DFT results

Calculations on ordered Sb2S1.5Se1.5 (P2_1/m, #11) ((001) plane strained biaxially by +1%, remaining dimensions unchanged) with PBE+D3(BJ) yield a mh* (harmonic average over directions) of 0.546 m_e, a strain energy per atom of 1.461 meV/atom and a mean in-plane normal stress in the tension-positive convention of 0.956 GPa.
Calculations on NaLiBi2O6 (R3) with PBEsol (remark: doubtful) yield a mh* (harmonic average over directions) of 4.707 m_e.
Calculations on In2Hf2O7 (C2/m) (at 6 GPa) with PBEsol yield a mh* (harmonic average over directions) of 1.900 m_e.
With LDA, we obtain for MgGeO2 (P4mm, #99) a mh* (harmonic average over directions) of 1.136 m_e.
With PBE, we obtain for ordered AlSb0.75As0.25 (P-43m, #215) a mh* (harmonic average over directions) of 0.164 m_e, an isotropic shear modulus μ (Hill approximation) of 30.81 GPa, a Hill-averaged Young's modulus of 77.41 GPa, an elastic stiffness c11 of 81.90 GPa and an elastic stiffness c12 of 38.38 GPa.
Calculations on CsAu (Pm-3m) (-2.25% uniaxial strain along [111], other dimensions held) with optB88-vdW yield a mh* (harmonic average over directions) of 0.157 m_e, a strain energy per atom of 2.317 meV/atom and a longitudinal stress in uniaxial tension (+) or compression (−) of -0.919 GPa.
Calculations on TiSi5N8 (I-4) (at 3 GPa) with GFN1-xTB (tight binding) (remark: doubtful) yield a mh* (harmonic average over directions) of 2.740 m_e.
Calculations on Mg2ZrTiO6 (Amm2, #38) with RPBE (remark: doubtful) yield a mh* (harmonic average over directions) of 1.562 m_e.
With PBE+D3(BJ), we obtain for ordered In0.25Ga0.75Te (P3m1, #156) (remark: doubtful: the gap is so narrow that the bands may be inverted) a mh* (harmonic average over directions) of 0.089 m_e.
Calculations on AlB3N4 (Imm2, #44) (P = 4.5 GPa) with GFN1-xTB (tight binding) (remark: doubtful) yield a mh* (harmonic average over directions) of 2.493 m_e.
Calculations on SrPbHf2O6 (Pmm2) with PBE (remark: doubtful) yield a mh* (harmonic average over directions) of 1.737 m_e.
With PBEsol, we obtain for YScGa2O6 (P2_1/c, #14) a mh* (harmonic average over directions) of 1.136 m_e.
Calculations on high quartz (SiO2) (-2.4% biaxial strain parallel to (0001)) with r2SCAN+rVV10 (remark: doubtful) yield a mh* (harmonic average over directions) of 2.181 m_e.
Calculations on GaAlPAs (P3m1) with PBEsol yield a mh* (harmonic average over directions) of 0.206 m_e.
Calculations on Li2GeTeO6 (R3, #146) (+1% biaxial strain parallel to (0001)) with LAK yield a mh* (harmonic average over directions) of 2.269 m_e, a strain energy per atom of 1.636 meV/atom and a mean in-plane normal stress in the tension-positive convention of 3.047 GPa.
With GLLB-SC, we obtain for WMo3S3Te5 (Pm, #6) (P = 3 GPa) a mh* (harmonic average over directions) of 2.180 m_e.
Calculations on MgCdHgSe3 (P3m1, #156) with LDA (remark: doubtful: the gap is so narrow that the bands may be inverted) yield a mh* (harmonic average over directions) of 0.077 m_e.
Calculations on Ge9Si (R3m) with PBE+D3(BJ) (remark: doubtful: the gap is so narrow that the bands may be inverted) yield a mh* (harmonic average over directions) of 0.039 m_e.
Calculations on MgCd2Zn2S5 (R3m, #160) with PBE yield a mh* (harmonic average over directions) of 0.463 m_e, an isotropic shear modulus μ (Hill approximation) of 21.96 GPa, a Hill-averaged Young's modulus of 58.52 GPa, an elastic stiffness c11 of 87.29 GPa and an elastic stiffness c12 of 44.81 GPa.
Calculations on PbSrTi2O6 (P4mm, #99) (+1.5% uniaxial deformation along [110]) with PBEsol (remark: doubtful) yield a mh* (harmonic average over directions) of 1.481 m_e.
With r2SCAN+rVV10, we obtain for BaSrZr2O6 (P4/mmm, #123) (strained +5.4% in shear between [100] and [001]) a mh* (harmonic average over directions) of 1.351 m_e.
With AM05, we obtain for ordered Cd0.125Zn0.875O (Amm2, #38) a mh* (harmonic average over directions) of 0.355 m_e.
Calculations on PI3 (R-3, #148) with rev-vdW-DF2 yield a mh* (harmonic average over directions) of 1.488 m_e.
Calculations on GeSi5 (P3m1, #156) (+2% [0001] uniaxial strain, lateral dimensions fixed) with LDA yield a mh* (harmonic average over directions) of 0.182 m_e.
With PBEsol, we obtain for CdZn4S4Se (R3m, #160) a mh* (harmonic average over directions) of 0.345 m_e.
Calculations on ordered WSe0.5Te1.5 (C2/m, #12) with LDA yield a mh* (harmonic average over directions) of 1.368 m_e, an isotropic shear modulus μ (Hill approximation) of 43.38 GPa, a Hill-averaged Young's modulus of 103.0 GPa, an ω_max(Γ) of the simulation cell of 264.1 cm⁻¹, an energy per atom referenced to the Imm2-ordered phase with 36% unlike pairs of -2.179 meV/atom and a Hill-averaged Poisson ratio of 0.187.
Calculations on MgCl2 (P4_2/mnm, #136) with WC yield a mh* (harmonic average over directions) of 1.459 m_e.
With r2SCAN, we obtain for Hf3SnO8 (Pmm2, #25) (remark: doubtful) a mh* (harmonic average over directions) of 1.454 m_e.
Calculations on MgZn2O3 (P3m1) (at 16 GPa) with PBEsol (remark: doubtful) yield a mh* (harmonic average over directions) of 0.670 m_e.
Calculations on ZrHfSiO6 (P2, #3) (+1.5% uniaxial deformation along [010]) with PBEsol (remark: doubtful) yield a mh* (harmonic average over directions) of 2.401 m_e.
Calculations on Si2GeO6 (C2, #5) (-1% uniaxial deformation along [010]) with PBE (remark: doubtful) yield a mh* (harmonic average over directions) of 3.588 m_e.
With vdW-DF-cx, we obtain for GeSc4Te7 (P-3m1) a mh* (harmonic average over directions) of 0.364 m_e.